Simulation summary

Compound & Case & Theory & Remark & Overall activation energy (no ZPE) [eV] \\
\hline
outward diffusion of B at the TiN(100) surface & 1.4 B atoms/nm², from its most stable site up to 2.15 Å deep to that on the surface & BEEF-vdW on rescaled rev-vdW-DF2 geometries & not checked against measurements; magnetic, but relaxed without spin; the highest saddle may be that of a move along the surface; the saddle leads to a state with a displaced host atom & 0.39 \\